First-principles data

HSE06 hybrid DFT run on Y2O3 [Pbcn] finished: calculated bandgap energy = 5.99 eV [experiment: Y2O3 (Ia-3): band gap = 5.5 eV]
HSE12 run on SrZrSi2O7 [No. 63] finished: calculated bandgap energy = 6.92 eV
GW (G0W0 from PBEsol) run on B3As2Sb [I-4m2], -1% biaxial strain in the (001) plane finished: calculated bandgap energy = 1.22 eV
DSH run on Na2AgAsSe4 [I-4] finished: calculated bandgap energy = 2.13 eV